{"compound": "CdZn3Mg2Se4Te2", "space_group": "No. 8", "method": "r²SCAN+rVV10", "mixing energy relative to MgZn2Se2Te and MgCd2Se2Te in the P3m1 structure [meV atom⁻¹]": 2.382}
{"compound": "CdZnMgSe2Te", "space_group": "No. 8", "method": "optB88-vdW+U", "remark": "doubtful: it includes the strain energy of another functional's geometry", "mixing energy relative to MgZn2Se2Te and MgCd2Se2Te in the P3m1 structure [meV atom⁻¹]": -0.422}